First-principles data

At the r²SCAN+U level, Li2CrF6 (P21/c) shows an elastic constant (C44) of 32.4 GPa, an elastic constant (C55) of 32.0 GPa, an elastic constant (C66) of 43.6 GPa, an elastic constant (C15) of -1.4 GPa, an elastic constant (C25) of 0.0 GPa and an elastic constant (C35) of -0.6 GPa.
According to r²SCAN+rVV10, KSO2Br (Pmmn) has a mean electron mass of 0.81 m_e.
According to r2SCAN meta-GGA, SrCa14La (P4/mmm) has an electrons per atom (filled shells, La 5d) of 3.0, a band centre from the Fermi level (filled shells, La 5d) of -0.68 eV and an electrons per atom (filled shells, La 4f) of 0.040.
At the r2SCAN meta-GGA level, CaAu2Zn2Ga2 (R-3m) shows a reflectance (450 nm) of 54 %, a reflectance (550 nm) of 57 %, a reflectance (633 nm) of 64 % and a reflectance (650 nm) of 66 %.
According to r2SCAN meta-GGA, Fe3N2 (Pbcm) has a mean Bader charge (Fe) of 1.01 e and a mean Bader charge (N) of -1.52 e.
At the r2SCAN meta-GGA level, Y6Cu2N (P21/c) shows a mean Bader charge (Y) of 1.31 e, a mean Bader charge (Cu) of -2.62 e and a mean Bader charge (N) of -2.06 e.
According to r2SCAN meta-GGA, RbK2LaF6 (R3) has a field gradient Vzz (Rb) of 2.19 ×10²¹ V/m², a field gradient's asymmetry (Rb) of 0.00, a quadrupole coupling size (Rb) of 7.06 MHz, a highest NQR line (Rb) of 3.53 MHz, a field gradient Vzz (La) of 5.04 ×10²¹ V/m² and a field gradient's asymmetry (La) of 0.00.
At the r²SCAN+rVV10 level, C10H10AgClN4O4S (P21212) shows a hole mass (along b) of 8.3 m_e, a hole mass (along a) of 12 m_e and a hole mass (along c) of 34 m_e.
According to r²SCAN+rVV10, NaAgBrCl (P-6m2) has an energy above hull of 98 meV/atom, a cohesive energy of 2.97 eV/atom and a density of 3.74 g/cm³.
According to r²SCAN+rVV10, HgCd3Se4 (Pmn21) has a volume of 28.6 Å³/atom.
At the r2SCAN meta-GGA level, Sr2YCu2NiO7 (Ima2) shows a Neel temperature of 269 K, a mean field temperature of 405 K, a magnon bandwidth of 445 meV, a fastest magnon speed of 42 km/s and a slowest magnon speed of 23 km/s.
At the r2SCAN meta-GGA level, GaSnO(BO3) (Pnma) shows a field gradient Vzz (Ga) of -7.55 ×10²¹ V/m², a field gradient's asymmetry (Ga) of 0.40, a quadrupole coupling size (Ga) of 31.2 MHz, a highest NQR line (Ga) of 16.0 MHz, a field gradient Vzz (Sn) of -18.8 ×10²¹ V/m² and a field gradient's asymmetry (Sn) of 0.07.
At the r2SCAN meta-GGA level, MnAgZn2 (P4/mmm) shows a plasma frequency of 5.71 eV, a rms Fermi velocity of 7.18 ×10⁵ m/s, a resistivity times mean free path of 11.8 ×10⁻¹⁶ Ω m², a lowest plasma frequency of 5.67 eV, a highest plasma frequency of 5.78 eV and a resistivity times mean free path along best axis of 11.6 ×10⁻¹⁶ Ω m².
According to r2SCAN meta-GGA, La2Ni3Zn (Fmmm) has an energy of formation of -0.28 eV/atom.
According to HSE06 hybrid DFT, FeCoAlGe (P4mm) has a sizes of the largest moments within atomic spheres (Co) of 0.98 μB and a sizes of the largest moments within atomic spheres (Fe) of 0.31 μB.
According to r²SCAN+U, CoSO4 (Pmn21) has a mean spins with what they induce (Co) of 3 μB.